DFT results

HfZrO4 [P21/m], neutral O vacancy (site 2 of 4), 24-atom cell by HSE06@PBE -> theoretical widest gap in the density of states around EF 3.426 eV, theoretical HOMO-LUMO gap 2.115 eV
Ta5NbC3N3(010) [Amm2, orthorhombic], 9.1 Å thick film by PBEsol -> electronic DOS in a window of about ±0.2 eV centered on the Fermi energy 0.439 states/eV per atom